| compound | space group | system | functional | remark | result |
|---|---|---|---|---|---|
| monoclinic TaVMoO8 | Cm | -2.25% (010) biaxial strain, out-of-plane dimension fixed | DFT (PBEsol) | - | strain energy per atom 18.19 meV atom⁻¹; average in-plane stress (σ_xx + σ_yy)/2 (tensile > 0) -9.746 GPa |
| tetragonal MgCdTe2 | P-4m2 | -2.4% uniaxial deformation along [001] | DFT (PBEsol) | without LO-TO splitting | highest-frequency Γ mode without LO–TO splitting 252 cm^-1 |
| cubic NbAg | Pm-3m | - | DFT (PBEsol) | - | crystallographic density D_x 9.582 g cm⁻³; mean distance to the closest neighbouring atom 2.827 Å; cell parameter a 3.265 Å; minimum Ag–neighbor distance d_min 2.827 Å |
| cubic Ba2ZnSO6 | Fm-3m | - | DFT (PBE) | doubtful: the cell is unstable against strain in DFT | C11 -1302 GPa; C12 831.5 GPa; C44 95.88 GPa |